Y3Al intermetallic [Pm-3m], (111) face, 10.9 Å thick by PET-MAD-S 1.6 (machine-learned potential) => surface formation energy 1.14 J m⁻²
Y5SbBi4 [Immm] by LDA (remark: doubtful: it includes the strain energy of another functional's geometry) => enthalpy of formation -1.07 eV per atom
RbGaSbH [P3m1] by LDA => electron band mass 0.04 m₀
ordered ZnSe0.6Te0.4 [R3m] by r²SCAN => calculated VBM–CBM gap 0.97 eV
barium chromium tin fluoride (BaCrSn2F8) [P-1], substitutional In on the Sn site, 1 of 6 replaced by HSE06 (remark: doubtful) => calculated largest energy gap near the Fermi level 1.696 eV
Ga4PAsSb2 [Amm2], neutral Ga interstitial, 32-atom supercell, referenced to the pure elements by HSE06 (remark: doubtful: it includes the strain energy of another functional's geometry) => E_form 2.36 eV
yttrium hafnium oxide (Y2HfO5) [Cmcm], (001) face, 16.1 Å thick by HSE06 => ionisation energy 5.39 eV
Hf3CP [Cmcm] by WC => density of states N(E) averaged over approximately EF ± 0.4 eV 0.378 states/eV per atom
TiV3 [P4/nmm], (001) surface, 12.5 Å film by BEEF-vdW => density of states N(E) averaged over approximately EF ± 0.2 eV 1.675 states/eV per atom
zirconium aluminum gallium phosphide (Zr6AlGaP) [P-6] by HISS => calculated VBM–CBM gap 0.00 eV
Cr3Al4 intermetallic [I4/mmm], neutral Al vacancy (next to 8 Al and 6 Cr), Cr-rich case, periodic cell with 35 atoms by r²SCAN (remark: doubtful: the cells may be in different spin or electronic states, so their differences needn't come from the stated change) => E_form 0.56 eV
SrScPd2Al intermetallic [I-4m2], (100) face, 4.3 Å thick by r²SCAN => surface formation energy 1.05 J m⁻²
SrHN (100) surface [I4mm], 9.4 Å thick by r²SCAN => surface formation energy 0.90 J m⁻²
CoPdNi3 intermetallic [Cm], (010) face, 3.8 Å thick by EAM (force field) => surface formation energy 2.00 J m⁻²
cubic Laves phase YCo2 [Fd-3m] by optPBE-vdW => density of states N(E) averaged over approximately EF ± 0.4 eV 1.244 states/eV per atom, spin polarisation in the vicinity of the Fermi level -41.14 %, largest atomic spin magnetic moment 0.890 μB
Pd6AuIn8 intermetallic [R-3], (10-11) face, 12.5 Å thick by r2SCAN+SOC => WF 4.37 eV